formula; symmetry; functional; Debye temperature ΘD from the average sound velocity [K]
TiMo2V; F-43m; PBEsol; 374.1